First-principles data

Formula  Space group  System  Theory  Remark  Substitution energy [eV]
BiNa2O4Sb  C2, No. 5  N incorporated on the O sublattice (3-fold site), 1 in 16  WC  doubtful: it includes the strain energy of another functional's geometry  4.17
CoNiSi  Pnma, No. 62  Mg incorporated on the Co sublattice, 1 in 8  HSE06  doubtful: it includes the strain energy of another functional's geometry  -0.45
L12 Fe3Ga  -  W incorporated on the Fe sublattice, 1 in 24  GAM  doubtful: it includes the strain energy of another functional's geometry  1.68
CGaMo2 MAX phase  -  Co incorporated on the Mo sublattice, 1 in 16  LDA  doubtful: it includes the strain energy of another functional's geometry  0.54